Calculated properties

## SiO2 [P6322], -2.4% uniaxial strain along [0001], other dimensions held
TASK results
electron effective mass m*: 0.59 m₀
lab value: SiO2 (amorphous): electron mass 0.5 m_e (film, tunnelling effective mass, thermally grown thin oxide, Fowler-Nordheim tunnelling)

## C6H22Br4N2Sn [P-1], under an applied pressure of 1 GPa
vdW-DF-cx results
electron effective mass m*: 1.15 m₀

## C12H10Cl2HgN2O4 [P-1]
rVV10 results
electron effective mass m*: 4.82 m₀

## CsNa2VO4 [I-42m]
DFT (PBEsol) results
electron effective mass m*: 1.74 m₀

## tin(IV) oxide (SnO2) [Fd-3m], +1.5% [110]/[001] shear strain
DFT (PBEsol) results
electron effective mass m*: 0.32 m₀
lab value: unstrained SnO2 (P42/mnm): electron mass 0.3 m_e (density-of-states)

## Al2In2Cu4S6TeSe [P1], under an applied pressure of 2 GPa
r2SCAN meta-GGA results
electron effective mass m*: 0.19 m₀

## NiSrH6 [R-3m]
r2SCAN meta-GGA results
electron effective mass m*: 0.43 m₀

## SbNO [I2_12_12_1], uniaxial strain ε = -4.5% along [001]
r2SCAN meta-GGA results
electron effective mass m*: 0.44 m₀

## CdMg7S6Se2 [P3m1]
r2SCAN meta-GGA results
electron effective mass m*: 0.31 m₀

## Li2SiSeO6 [R3]
DFT (PBEsol) results
electron effective mass m*: 0.86 m₀

## VNbCaO6 [Cm], +4.5% [010]/[100] shear strain
r2SCAN+rVV10 results
remark: doubtful
electron effective mass m*: 2.53 m₀

## Zn2Hg2PbSe5 [R3m]
r2SCAN meta-GGA results
remark: doubtful: the gap is so narrow that the bands may be inverted
electron effective mass m*: 0.06 m₀

## C4H4N8 [P21/c], at 2 GPa
PBEsol+D3(BJ) results
electron effective mass m*: 1.47 m₀

## 2H-copper(I) gallium oxide [P6_3/mmc], under uniaxial strain of +2% in the [0001] direction, other dimensions fixed
mBJ results
electron effective mass m*: 0.55 m₀

## C4H8N3O4As [P1], under an applied pressure of 1 GPa
r2SCAN+D3(BJ) results
remark: doubtful
electron effective mass m*: 4.33 m₀

## ZrSn2S4Se2 [C2/m]
HSE06+D3(BJ) results
remark: doubtful
electron effective mass m*: 0.87 m₀